Computed values

La2NiTiO6 (P21/c) by r²SCAN+U -> density 6.54 g/cm³, energy above competing phases 25 meV/atom
Na2PuF6 (P-3, #147) by r2SCAN meta-GGA (remark: the magnetic order is undecided) -> largest atomic moment 3.52 μB, magnetisation 0.42 T, lead of parallel spins over the best other order 0.0 meV per magnetic atom